First-principles data

formula; system; functional; remark; initial-state O 1s binding-energy shift (relative to its element's mean in the defect-free film) [eV]; initial-state O 1s binding-energy shift (relative to the same atom without the defect) [eV]
amorphous InGaZnO4; "O atom (bonded to 2 In, 1 Ga and 1 Zn; 2.60 Å from the defect) at an O vacancy holding two H (charge 0; as two H on metals; the missing O was bonded to 3 In and 1 Zn; nearest metals Zn at 1.9 Å, In at 2.2 Å, In at 2.2 Å, In at 2.3 Å and Zn at 3.0 Å)"; r²SCAN; "not checked against measurements; a learned potential made the glass; with the core hole its sign may differ"; 0.08; 0.15